A neutral As vacancy (V(As)) in CdSnAs2 (cadmium tin diarsenide) [P-4m2, #115] (pure-element reservoirs, 32-atom supercell) was studied in HSE06 hybrid DFT (remark: doubtful: it includes the strain energy of another functional's geometry), where its E_f equals 1.7 eV.
Within r2SCAN meta-GGA, a neutral Au self-interstitial (Au(i)) in Sr8Pd5Au [I-4, #82] (pure-element reservoirs, 28-atom supercell) (remark: doubtful: the cell, or its vacuum, may be too small for this result) is found to have an E_f of -0.6 eV.
A neutral Pt vacancy (V(Pt)) (site 2 of 3) in ZrSnPt3Se10 [P3m1, #156] (pure-element reservoirs, 45-atom supercell) was studied in r²SCAN+D3(BJ), where its E_f equals 4.1 eV.
Within r2SCAN meta-GGA, a neutral Si vacancy (V(Si)) (site 6 of 8) in ordered Si0.5Ge0.1875Sn0.3125 [P1, #1] (pure-element reservoirs, 32-atom supercell) (remark: doubtful: a label or description may not fit the structure that was computed) is found to have an E_f of 1.8 eV.